r2SCAN+rVV10 gives a vacuum-separated Hf0.5Zr0.5O2 (101) slab containing 5 cation planes and constructed from the tetragonal structure (space group P42/nmc) (indexed with a = 3.6 Å, b = 3.6 Å, c = 5.2 Å, alternating Hf/Zr layers, coverage of 6 H2O per 45 Å² surface cell on each side) (remark: this method missed its lab check) a surface energy (mean of both faces, relative to the crystal and free H2O at 0 K) of -0.87 J m-2 and a [E(slab + n H2O) − E(bare slab) − n E(H2O)]/n of -1.113 eV. harmonic transition-state theory on RPBE//rev-vdW-DF2 predicts that the reaction CH2CHC(O)CHC* → CHCHC(O)CHC* + H* on Ru(0001) has a log10 of the forward rate coefficient in s⁻¹ at 200 °C of 8.6, a log10 of the forward rate coefficient in s⁻¹ at 300 °C of 9.4, a log10 of the forward rate coefficient in s⁻¹ at 400 °C of 9.9 and a common logarithm of the rate constant of the back reaction in s⁻¹ per site, at 300 °C and unit coverages of 7.2. r2SCAN with HSE06 band edges predicts that the point defect Cu_i in tungsten trioxide (P2_1/c) (remark: a lower state may be missing; less sure for a partly filled d or f shell; the host's gap is unsure) has a triple donor level (+2/+3) above E_v of 1.64 eV, a triple donor level (+2/+3) below E_c of 1.47 eV, a double donor level (+1/+2) above E_v of 1.96 eV and a double donor level (+1/+2) below E_c of 1.15 eV. DD-RSH-CAM predicts that interstitial Cr in MgAl2O4 spinel (Fd-3m) has a nearest-neighbour distance d_NN of Cr (neighbour: O), charge +4 of 1.79 Å, a nearest-neighbour distance d_NN of Cr (neighbour: O), charge +3 of 1.95 Å, a nearest-neighbour distance d_NN of Cr (neighbour: O), charge +2 of 1.94 Å, a nearest-neighbour distance d_NN of Cr (neighbour: O), charge +1 of 1.93 Å, a nearest-neighbour distance d_NN of Cr (neighbour: O), charge 0 of 1.93 Å and a nearest-neighbour distance d_NN of Cr (neighbour: O), charge -1 of 1.90 Å. PBEsol (partly with r2SCAN force constants) + T-matrix and Boltzmann transport gives the point defect Ge_Si in silicon (uncharged defects, concentration 1×10^20 cm^-3) (remark: the same calculation in r2SCAN missed its lab check) a mean phonon-defect scattering rate τ⁻¹ at a frequency of 1 THz of 0.093 ns⁻¹, a mean phonon-defect scattering rate τ⁻¹ at a frequency of 1.5 THz of 0.61 ns⁻¹, a mean phonon-defect scattering rate τ⁻¹ at a frequency of 2 THz of 3.1 ns⁻¹, a mean phonon-defect scattering rate τ⁻¹ at a frequency of 3 THz of 110 ns⁻¹, a mean phonon-defect scattering rate τ⁻¹ at a frequency of 4 THz of 54 ns⁻¹ and a mean phonon-defect scattering rate τ⁻¹ at a frequency of 6 THz of 38 ns⁻¹. PBEsol with a finer k-mesh on r2SCAN+rVV10 geometries predicts that a shorted capacitor of wurtzite Al0.67Sc0.33N (0001) between Pt(111) electrodes (8 cation planes thick, ordered alloy with zigzag chains of the rarer cation, fcc Pt strained to fit the film, abrupt single-domain model, with Al in place of all the outermost cations at its top interface) (remark: not checked against measurements) has a [E(P↑) − E(P↓)]/A of 0.14 J m-2. PBE0-D3(BJ)//ωB97X-D3(BJ) gives the gas-phase dissociation IrOCl3 → IrOCl2 + Cl (remark: not checked against measurements) a bond dissociation energy D_0 of 2.09 eV. PBE0-D3(BJ)//ωB97X-D3(BJ) predicts that the gas-phase ion-pair formation e⁻ + VOCl → VCl⁺ + O⁻ + e⁻ (remark: not checked against measurements) has a 0 K thermochemical limit for the reaction of 12.33 eV. ωB97M-V/C-PCM//B3LYP-D4 predicts that Si(OSiH3)3–OH + H3O⁺(aq) (Si–O acid hydrolysis, SiO2 cluster model) (3 extra explicit H2O, [etchant] = 1 M, associative pathway) (remark: this method missed its lab check; the change with temperature is unreliable; probably too high, as the hydronium must stay beside the bond) has a base-10 logarithm of the per-bond Eyring rate in s⁻¹ at 80 °C and an etchant concentration of 1 mol L⁻¹ of 0.1 and a base-10 logarithm of the per-bond Eyring rate in s⁻¹ at 160 °C and an etchant concentration of 1 mol L⁻¹ of 0.7. B3LYP-D4/C-PCM predicts that the first intermediate in the aqueous cleavage of the Si-O bond of SiF3-OH by water (3 further explicit waters, in pure water, associative path; at this point: adduct) has a Si(central)–O(leaving) bond length of 1.656 Å. HSE06-D3(BJ) on r2SCAN+rVV10 geometries gives one neon atom on defect-free free-standing hexagonal bilayer SiO2 (in its well within the opening) a calculated E_g at Γ (84-atom periodic sheet) of 7.39 eV. r2SCAN ΔSCF on HSE06 geometries gives an O atom (bonded to 2 Si at 1.62 Å with an angle of 169°; 5.1 Å into the amorphous SiO2 from the interface) in a stack of SiO2 on diamond(111) (remark: atoms' shifts narrowly missed their lab check; one small model of the interface) an oxygen 1s binding energy minus its average over the interior of the amorphous SiO2 layer of 0.14 eV. HSE06 gives the point defect Ru_Ti in cubic strontium titanate a PL FWHM (300 K, hole capture, initial charge 0) of 0.66 eV. PBEsol on rescaled r2SCAN geometries predicts that a free-standing 0.44 nm diameter [110] nanowire of Rh (Fm-3m) (3 atoms per repeat, 300 K, current along the wire) (remark: not checked against measurements; the relaxation wasn't fully converged) has a ballistic-limit conductance (chemical potential shift Δμ = -0.2 eV) of 4.64 G₀, a ballistic-limit conductance (chemical potential shift Δμ = -0.1 eV) of 3.70 G₀, a ballistic-limit conductance (chemical potential shift Δμ = +0.1 eV) of 5.28 G₀ and a ballistic-limit conductance (chemical potential shift Δμ = +0.2 eV) of 5.51 G₀. harmonic transition-state theory on r2SCAN+rVV10//rev-vdW-DF2 gives the reaction cyclo[CH2CH2CH2CHCH]* → cyclo[CH2CH2CHCHCH]* + H* on Si-terminated TiSi(210) (axes b < c < a) (remark: the same calculation in rev-vdW-DF2 missed its lab check on barriers) a log10 of the forward rate coefficient in s⁻¹ at 200 °C of 5.4, a log10 of the forward rate coefficient in s⁻¹ at 300 °C of 6.6, a log10 of the forward rate coefficient in s⁻¹ at 400 °C of 7.4, a common logarithm of the rate constant of the back reaction in s⁻¹ per site, at 300 °C and unit coverages of 10.2 and a log10 of the reactive sticking coefficient at 300 °C of -2.9. r2SCAN gives the bcc W(110) / Mo-terminated A15 Mo3Si(001) junction (layers listed bottom to top, 20:6 commensurate supercell, up to 1.7% strain, close-packed directions misaligned by 10° between successive crystals) (remark: this method missed its lab check; an idealized interface; a lower structure may exist) a W/Mo3Si work of adhesion, W lower and Mo3Si upper of 5.11 J m-2. LDA predicts that vacancy-compensated Mg-doped Pca2₁ HfO2, Mg on 6.25% of cation sites and vacancies on 3.12% of O sites (zero pressure, single Hf30Mg2O62 SQS realization, lowest switching path found with all atoms free to move independently, 32 f.u.) (remark: not checked against measurements) has a ferroelectric switching energy barrier of 32.8 meV per formula unit. BEEF-vdW on rev-vdW-DF2 geometries predicts that an ordered monolayer of the sulfonic acid C10H5F17O3S (R-SO3H → RSO3* + H*, R = 1H,1H,2H,2H-perfluorodecyl, H* on a surface anion) on bare α-Al2O3(0001) slab (remark: not checked against measurements; a small difference, which magnifies errors; at one density or more, a surface atom has sunk, which raises the work function, and another form may be as low) has a ΔE_rxn per additional molecule for a coverage change from 2.04 to 2.56 nm⁻² (exothermic if negative) of -2.8 eV. HSE06-D3(BJ)//r2SCAN+rVV10 predicts that the reaction AsH3(g) → AsH2* + H* (dissociative adsorption) at the two atoms of one dimer (bare Si and bare Si) on clean (2×1)-reconstructed Si0.25Ge0.75(001) under −3.0% epitaxial strain, matched to Si (in-plane supercell area 2.36 nm²) (remark: not checked against measurements; one random arrangement of the alloy) has a ΔE_ads before reaction (negative if bound) of -1.12 eV and an E(product) − E(separated reactants) of -2.51 eV. transition-state theory on ωB97M-V//r2SCAN+rVV10 predicts that the reaction [C2H3O2]* + Hf(MeCp)2Me2 → Me* + [C2H3O2]Hf(MeCp)2Me (Hf(MeCp)2Me2 = dimethylbis(methylcyclopentadienyl)hafnium) at a full inhibitor layer of acetic acid (bound by AcOH + OH* → C2H3O2* + H2O; 3.4 per nm²), less one molecule per cell, on amorphous SiO2 with 4.1 OH per nm² (1.45 nm² cell, gas at 10 Pa) (remark: not checked against measurements; from a constrained structure, not a true saddle; one patch of a glass that a learned potential made; the slab has a lower form; with estimated vibrations) has a log10 of net reaction events per site per second at 150 °C, disregarding competing reactions of -9.5, a log10 of net reaction events per site per second at 250 °C, disregarding competing reactions of -8.3 and a log10 of net reaction events per site per second at 350 °C, disregarding competing reactions of -7.5. r2SCAN + Boltzmann transport gives Al-terminated θ-CuAl2(110) with 8.0 C atoms per nm², deposited at random and annealed (mean of 2 samples, cut with its top layer 1.35 Å above the next (Al) layer, termination variant 1, 163 Å² surface cell) (remark: this method missed its lab check on pure metals) a 1 - p (0 for a specular surface) of 0.897, a one surface's contribution to (ρ − ρ_0)d in a thick film, averaged over all current directions of 11.74 μΩ cm nm, a (ρ − ρ_bulk)·d per surface of a thick film, current parallel to [001] of 10.67 μΩ cm nm and a (ρ − ρ_bulk)·d per surface of a thick film, current parallel to [1-10] of 12.82 μΩ cm nm. HSE06 on r2SCAN+rVV10 geometries gives rs-AlN with 12.5 cation% Ca and 12.5 cation% Hf (relaxed lattice parameters and positions (zero stress), one Al36Ca6Hf6N48 SQS, no configurational averaging) (remark: this method missed its lab check) a calculated band gap E_g (counting any defect levels) of 2.79 eV. HSE06 ΔSCF on r2SCAN geometries predicts that an O atom (neighbours Zn at 1.84 Å (which has 3 O), Zn at 1.95 Å (4 O), Zn at 2.16 Å (5 O), In at 2.21 Å (6 O)) in In-Ga-Zn oxide (amorphous, 1:1:2 metal atomic ratio) (sample 1, generated by quenching, no defect introduced) (remark: not checked against measurements; a learned potential made the glass) has a ΔE_B(O 1s) with respect to the pristine-film O average of -0.44 eV. HSE06 on r2SCAN geometries predicts that an O atom (bonded to 2 In and 1 Ga; to 3 In and 1 Ga without the defect; 2.48 Å from the defect) at an O vacancy (charge +2; the missing O was bonded to 4 In; nearest metals In at 2.0 Å, In at 2.2 Å, In at 2.3 Å, In at 3.0 Å and Ga at 3.2 Å) in indium gallium oxide (amorphous, 3 In per 1 Ga) (remark: such values missed their lab check; a learned potential made the glass) has a C_Q (e²qQ/h) of ¹⁷O of 4.14 MHz.